Simulation summary

Calculations on Ti6ZnGa2 (C2/m, monoclinic) with r²SCAN yield a resistivity times mean free path along worst axis of 49.5 ×10⁻¹⁶ Ω m².